First-principles data

Calculations on Ba_{i} in BaThBr6 (space group Pmma, #51) with r²SCAN+rVV10 with HSE06 band edges (remark: further charges may be stable) yield an unpaired electron number in the q = +2 state of 0.00 and an unpaired electron number in the q = +1 state of 1.
Calculations on O_{F} in SrSb2F12 (space group P-1, #2) (on the 2i (0.44, 0.79, 0.09) site) with r²SCAN+rVV10 with HSE06 band edges yield an unpaired electron number in the q = +2 state of 1, an unpaired electron number in the q = +1 state of 0.00, an unpaired electron number in the q = 0 state of 1 and an unpaired electron number in the q = -1 state of 0.00.
Calculations on Mg on Na's site in Na5Hf2F13 (space group C2/m) (site 4i at 0.16 0 0.43) with r²SCAN with HSE06 band edges (remark: further charges may be stable) yield an unpaired electron number in the q = +1 state of 0.00 and an unpaired electron number in the q = 0 state of 1.
With r²SCAN with HSE06 band edges, we obtain for Vac_{N} in layered hexagonal MgMoN2 an unpaired electron number in the q = +1 state of 0.00, an unpaired electron number in the q = 0 state of 1 and an unpaired electron number in the q = -1 state of 2.
Calculations on Co_{Zn} in Zn3(AsO4)2 (space group P2_1/c, #14) (site at 0 0 0, multiplicity 2, Wyckoff letter a) with r²SCAN with HSE06 band edges (remark: further charges may be stable) yield an unpaired electron number in the q = +1 state of 4 and an unpaired electron number in the q = 0 state of 3.
Calculations on Ca_{Mg} in double perovskite Ca2MgWO6 with r²SCAN with HSE06 band edges (remark: further charges may be stable) yield an unpaired electron number in the q = +2 state of 0.00, an unpaired electron number in the q = +1 state of 1 and an unpaired electron number in the q = 0 state of 0.00.
Calculations on Li_{Sr} in SrZrF6 (space group Cmme, #67) with r²SCAN with HSE06 band edges yield an unpaired electron number in the q = +1 state of 0.00, an unpaired electron number in the q = 0 state of 1 and an unpaired electron number in the q = -1 state of 0.00.
With r²SCAN with HSE06 band edges, we obtain for Zn_{i} in NaZnP (space group P4/nmm, #129) (remark: further charges may be stable) an unpaired electron number in the q = +2 state of 0.00, an unpaired electron number in the q = +1 state of 1, an unpaired electron number in the q = 0 state of 0.00 and an unpaired electron number in the q = -2 state of 0.00.
Calculations on N_{O} in cristobalite-type GeO2 (space group P4_12_12, #92) with r²SCAN with HSE06 band edges yield an unpaired electron number in the q = +1 state of 2, an unpaired electron number in the q = 0 state of 1 and an unpaired electron number in the q = -1 state of 0.00.
With r²SCAN with HSE06 band edges, we obtain for Vac_{Si} in zinc-blende GeSi an unpaired electron number in the q = 0 state of 0.00, an unpaired electron number in the q = -1 state of 1 and an unpaired electron number in the q = -2 state of 0.00.
With r²SCAN with HSE06 band edges, we obtain for O on As's site in CuAl3As2Se2 (space group P-4m2) an unpaired electron number in the q = +1 state of 0.00, an unpaired electron number in the q = 0 state of 1 and an unpaired electron number in the q = -1 state of 0.00.
With r²SCAN with HSE06 band edges, we obtain for Al_{Ga} in Ga3O3(PO4) (space group R3m, #160) an unpaired electron number in the q = +1 state of 1 and an unpaired electron number in the q = 0 state of 0.00.
With r²SCAN with HSE06 band edges, we obtain for Na_{Ba} in orthorhombic BaF2 (space group Pnma, #62) (remark: further charges may be stable) an unpaired electron number in the q = 0 state of 1 and an unpaired electron number in the q = -1 state of 0.00.
Calculations on Vac_{N} in Ba(N3)2 (space group P2_1/m, #11) (Wyckoff 2e, x = 0.78, y = 0.25, z = 0.58) with r²SCAN with HSE06 band edges (remark: From another starting structure this defect rearranged the whole cell, so a lower form exists, its energies are upper limits, and its levels may be wrong) yield an unpaired electron number in the q = +1 state of 0.00, an unpaired electron number in the q = 0 state of 1 and an unpaired electron number in the q = -1 state of 2.
Calculations on Vac_{Sc} in Au3ScO6 (space group P-1, #2) with r²SCAN with HSE06 band edges (remark: further charges may be stable) yield an unpaired electron number in the q = -1 state of 2, an unpaired electron number in the q = -2 state of 1 and an unpaired electron number in the q = -3 state of 0.00.
Calculations on Vac_{Hg} in CsLiHgS2 (space group Cmme, #67) with r²SCAN+rVV10 with HSE06 band edges yield an unpaired electron number in the q = +1 state of 1, an unpaired electron number in the q = 0 state of 0.00 and an unpaired electron number in the q = -2 state of 0.00.